First-principles data

With HISS, we obtain for substitutional Cl on the C site (Cl_C) in 4H-carborundum (at the h site of C, total magnetic moment 1 μ_B for q = 0 and 0 μ_B for q = -1) (remark: such values missed their lab check) a Franck-Condon photoionization energy for electron release from charge -1 of 1.11 eV and an Eem for hole capture at q = -1 (vertical, if radiative) of 2.57 eV.

With DD-r²SCAN, we obtain for substitutional Br on the O site (Br_O) in sapphire (aluminum(III) oxide) (total magnetic moment 1 μB for q = 0 and 0 μB for q = -1) (remark: one charge is never the lowest (negative U); such values missed their lab check) a Franck-Condon photoionization energy for electron release from charge -1 of 3.59 eV and an Eem for hole capture at q = -1 (vertical, if radiative) of 6.56 eV.

With DD-r²SCAN, we obtain for substitutional Si on the Zr site (Si_Zr) in m-zirconium(IV) oxide (net spin moment: 1 μB for charge +1, 0 μB for charge 0, metastable defect configuration for charge +1) (remark: the host also self-traps holes; such values missed their lab check) a vertical photoionization energy for hole emission from charge state +1 of 2.64 eV.

Calculations on substitutional F on the O site (F_O) in monoclinic hafnium(IV) oxide in P2₁/c, No. 14 (O site, CN = 3 (Hf), d_avg = 2.08 Å, M = 1 μB (q = 0), 0 μB (q = -1)) with DD-r²SCAN (remark: a lower electronic state was found; such values missed their lab check) yield a Franck-Condon photoionization energy for electron release from charge -1 of 1.22 eV.

Calculations on a Sn–H defect pair (Sn_Ga–Hᵢ) in indium gallium zinc oxide in P2/m, No. 10 (ordered-cation model, N↑ − N↓ equivalent to 1 μB at q = +1 and 0 μB at q = 0, q = 0 not in its lowest-energy configuration but a metastable one) with HSE06 (remark: one charge is never the lowest (negative U); the pair isn't bound at some charges; such energies were too low in their lab check) yield a Franck-Condon photoionization energy for electron release from charge 0 of 1.90 eV and an Eem for hole capture at q = 0 (vertical, if radiative) of 1.11 eV.

With DD-r²SCAN, we obtain for C on O's site in beta-Ga2O3 in C2/m (on the O site with 3 Ga neighbours at a mean 1.87 Å, net spin 0 μB at charge 0 and 1 μB at charge -1) (remark: such values missed their lab check) a Franck-Condon photoionization energy for electron release from charge -1 of 2.99 eV.

With DD-r²SCAN, we obtain for interstitial Au in diamond cubic Si in Fd-3m (net spin 1 μB at charge 0 and 0 μB at charge -1, in a metastable form at charge 0) (remark: one charge is never the lowest (negative U); such values missed their lab check) a Franck-Condon photoionization energy for electron release from charge -1 of 0.86 eV and an Eem for hole capture at q = -1 (vertical, if radiative) of 0.29 eV.

With r²SCAN, we obtain for substitutional Ta on the Si site (Ta_Si) in beta-trisilicon tetranitride (total magnetic moment 0 μB for q = -1 and 1 μB for q = -2) (remark: the spin is unsure; such energies were too low in their lab check) a Franck-Condon photoionization energy for electron release from charge -2 of 1.26 eV and an Eem for hole capture at q = -2 (vertical, if radiative) of 3.73 eV.

With r²SCAN, we obtain for As on Ga's site in wurtzite GaN in P63mc (net spin 0 μB at charge +2 and 1 μB at charge +1) (remark: one charge is never the lowest (negative U); such energies were too low in their lab check) a Franck-Condon photoionization energy for electron release from charge +1 of 1.33 eV and an Eem for hole capture at q = +1 (vertical, if radiative) of 1.03 eV.

With r²SCAN, we obtain for Fe in an interstitial position (Feᵢ) in alpha-quartz silicon(IV) oxide (net spin moment: 3 μB for charge +1, 4 μB for charge 0, metastable defect configuration for charge 0) (remark: such energies were too low in their lab check) a Franck-Condon photoionization energy for electron release from charge 0 of 3.61 eV and an Eem for hole capture at q = 0 (vertical, if radiative) of 3.00 eV.

With r²SCAN, we obtain for substitutional Y on the Hf site (Y_Hf) in ordered Hf₀.₅Zr₀.₅O₂ in Pc, No. 7 (total magnetic moment 1 μB for q = 0 and 0 μB for q = -1) (remark: the same atoms are lower as another defect; the host also self-traps holes; such energies were too low in their lab check) a vertical photoionization energy for hole emission from charge state 0 of 1.01 eV.

Calculations on substitutional Ge on the Al site (Ge_Al) in 2H-aluminium nitride (total magnetic moment 0 μB for q = +1 and 1 μB for q = 0) with DD-r²SCAN (remark: one charge is never the lowest (negative U); such values missed their lab check) yield a Franck-Condon photoionization energy for electron release from charge 0 of 2.53 eV and an Eem for hole capture at q = 0 (vertical, if radiative) of 4.11 eV.

Calculations on a vacancy–H defect pair (v_O–Hᵢ) in wurtzite zinc monoxide (net spin moment: 0 μB for charge +3, 1 μB for charge +2, metastable defect configuration for charge +2) with HISS (remark: one charge is never the lowest (negative U); the pair isn't bound at some charges; such values missed their lab check) yield a Franck-Condon photoionization energy for electron release from charge +2 of 2.30 eV and an Eem for hole capture at q = +2 (vertical, if radiative) of 1.16 eV.

With DD-r²SCAN, we obtain for substitutional Ni on the Ga site (Ni_Ga) in cubic gallium monoarsenide (total magnetic moment 2 μB for q = -1 and 1 μB for q = -2) (remark: such values missed their lab check) a Franck-Condon photoionization energy for electron release from charge -2 of 0.16 eV and an Eem for hole capture at q = -2 (vertical, if radiative) of 1.19 eV.

With r²SCAN, we obtain for a vacancy of O in hexagonal La2O3 in P-3m1 (on the O site with 6 La neighbours at a mean 2.73 Å, net spin 0 μB at charge 0 and 1 μB at charge -1) (remark: one charge is never the lowest (negative U); one charge would lose its carrier to a band; such energies were too low in their lab check) a Franck-Condon photoionization energy for electron release from charge -1 of 0.79 eV.